formula & system & functional & remark & lg of the substrate-to-substrate uptake rate ratio, Mo(110) divided by SiO2, T = 250 °C \\
\hline
bare Mo(110) versus amorphous SiO2 with 4.1 OH per nm² & initial uptake of MoCl5 after the inhibitor butanoic acid (100 Pa; a layer with a one-molecule gap in each cell wherever it stays), precursor at 10 Pa & transition-state theory on rev-vdW-DF2//r2SCAN+rVV10 (no better than guessing on published processes) & this method missed its lab check on sticking probabilities; first steps on ideal surfaces, not a film's selectivity; one patch of a glass that a learned potential made; the slab has a lower form; this approach missed its lab check on selectivity; uptake on SiO2 is rough & 4.4 \\